Computed values

With r²SCAN+rVV10, we obtain for a single adsorbed tungsten atom on (100)-oriented copper strained 3% in biaxial tension (remark: functionals disagree on its spin) a dTS(ad–Cu), shortest, lowest-barrier hop of 2.38 angstrom, a Δz from the clean surface's topmost atom, at the saddle point of the hop with the lowest activation energy of 1.69 angstrom, a Bader charge at the saddle point of the lowest-barrier hop of 0.25 e and an abs(ms) of the adatom from Hirshfeld partitioning, saddle point of the lowest-barrier hop of 3.65 μ_B.